Computed values

r²SCAN on r²SCAN+rVV10 geometries predicts that an N atom (in C6H19HfN3; bonded to 2 C and Hf) of reacted Hf(NMe2)4 (split into C6H19HfN3 (with H from the slab, on Hf and O) and C2H7N (with H from the slab, with no bond to the surface)) on (-111) face of monoclinic-phase HfO2 hydroxylated to 2.3 terminal and 2.3 bridging OH nm⁻² with 2.3 coadsorbed H2O nm⁻² (coverage 0.76 per nm²) (remark: other products may be lower) has a Q_Bader of N (ground state) of -1.30 e, a q_Bader(N) with the core hole (hole charge included) of -1.20 e and a Bader electron gain ΔN of the adsorbate in response to core ionization (overestimates the transferred charge) of 0.19. r2SCAN meta-GGA gives Mg on B's site next to N on B's site in h-BN [P63/mmc] (at the measured lattice, charge +1) a q_Bader(N) for one atom 1.0 Å from the defect center of -0.84 e, a q_Bader(N) for one atom 1.8 Å from the defect center (lower of 2 distinct values at this distance) of -2.15 e, a N QTAIM charge (single atom, 1.8 Å from the defect centre, higher-valued of 2 site types there) of 0.06 e, a q_Bader(N) for one atom 2.2 Å from the defect center of -1.17 e, an average net Bader charge of 2 boron atoms at a distance of 2.3 Å from the defect centre of 2.20 e and a q_Bader(N) for one atom 2.4 Å from the defect center of -2.20 e. r2SCAN meta-GGA gives an additional N atom in a-Ti37Al27C36 (in one cell, at the most stable site, with nearby atoms Al 2.06, Ti 2.06, Ti 2.09, Ti 2.09, Ti 2.10, Ti 2.14 Å away) (remark: a most stable site has a host atom moved to another place, and a lower one may have been missed; a learned potential made the glass) a Bader atomic charge q(N) of -1.95 e, an approximate V̄_N per atom of 4.5 Å³ and a Δr_max over all host atoms (found for C) of 2.96 angstrom. r²SCAN on r²SCAN+rVV10 geometries predicts that an N atom (in N2, which has no bond to the surface; bonded to N; one of 2 alike) of reacted N2O (split into N2 (with no bond to the surface) and O (on P)) on bare, unpassivated (110) InP (coverage 0.68 per nm²) (remark: other products may be lower) has a Q_Bader of N (ground state) of 0.35 e. r²SCAN on r²SCAN+rVV10 geometries predicts that an N atom (in a molecule with no bond to the surface; bonded to 2 C and Hf; one of 3 alike) of intact adsorbed HfCp(NMe2)3 on low-cristobalite SiO2 (101) facet carrying trimethylsilyloxy groups at 2.4/nm² and OH at 2.4/nm² (coverage 0.61 per nm²) (remark: one of several forms of this termination) has a Q_Bader of N (ground state) of -1.31 e, a q_Bader(N) with the core hole (hole charge included) of -1.20 e, a Bader electron gain ΔN of the adsorbate in response to core ionization (overestimates the transferred charge) of 0.05 and a CLS_max − CLS_min for N 1s over like atoms (initial state) of 0.15 eV. r2SCAN meta-GGA predicts that a defect pair of substitutional Zn on the Ga site and substitutional N on the P site in zinc-blende gallium phosphide [F-43m] (charge -1, atom: N with 3 Ga at 2.01 Å and 1 Zn at 2.13 Å, part of the defect) has a QTAIM atomic charge of N in the ground state of -1.38 e. r2SCAN meta-GGA predicts that a defect pair of substitutional Hf on the Al site and substitutional Ga on the Al site in wurtzite aluminum nitride [P63mc] (charge -1, atom: N with 3 Al at 1.79 to 1.95 Å and 1 Hf at 2.02 Å, 2.0 Å from the defect) has a QTAIM atomic charge of N in the ground state of -2.20 e and a Bader charge difference Δq of N (defective minus pristine crystal) of 0.21 e. r2SCAN meta-GGA predicts that N on O's site next to Y on Hf's site in HfZrO4 [Pc] (polar orthorhombic phase, Hf and Zr in alternate (001) planes, charge +2, on the O site with 2 Zr at 2.04 to 2.16 Å and 1 Hf at 2.13 Å, atom: N with 2 O at 1.46 to 1.48 Å and 2 Zr at 2.12 to 2.28 Å, part of the defect) has a QTAIM atomic charge of N in the ground state of -0.27 e.